| Crystal | Case | Theory | Remark | Result |
|---|---|---|---|---|
| amorphous HfO2 surface bearing 6.7 OH groups per nm² | reaction [CH3S]* + HfCl4 → Cl* + [CH3S]HfCl3 at a full inhibitor layer of methanethiol (bound by MeSH + OH* → CH3S* + H2O; 3.3 per nm²), less one molecule per cell,, 1.19 nm² cell | optB88-vdW//r²SCAN+rVV10 | not checked against measurements; in the adsorbed product the ligand only bridges to the surface; one patch of a glass that a learned potential made | ΔE_rxn (separated reactants → adsorbed products) -1.41 eV |
| Si-CH3-terminated amorphous SiO2 (4.1 groups per nm²) | reaction Mo(PhEt)2 → Mo(PhEt)* + PhEt (Mo(PhEt)2 = bis(ethylbenzene)molybdenum), 1.45 nm² cell, gas at 10 Pa | transition-state theory on rev-vdW-DF2//r²SCAN+rVV10 | this method missed its lab check on sticking probabilities; a higher saddle may lie on the way; a lower path may exist; an unconfirmed saddle; from a constrained structure, not a true saddle; may include the release of crowding strain; one patch of a glass that a learned potential made; the slab may have a lower form | log10 of net reaction events per site per second at 150 °C, disregarding competing reactions -22.0; log10 of net reaction events per site per second at 250 °C, disregarding competing reactions -16.8; log10 of net reaction events per site per second at 350 °C, disregarding competing reactions -13.4; log10 of net reaction events per site per second at 450 °C, disregarding competing reactions -10.9 |
| bare TiN(100) slab | reaction [C3H4F3S]* + Ru(EtCp)2 → EtCp* + [C3H4F3S]Ru(EtCp) (Ru(EtCp)2 = bis(ethylcyclopentadienyl)ruthenium) at a full inhibitor layer of CF3C2H4SH (bound by CF3C2H4SH → C3H4SF3* + ½ H2; 5.6 per nm²), 1.78 nm² cell | r²SCAN+rVV10 | not checked against measurements; from a constrained structure, not a true saddle | apparent barrier (transition state vs. separated reactants) 11.65 eV; activation barrier relative to the adsorbed state 12.34 eV |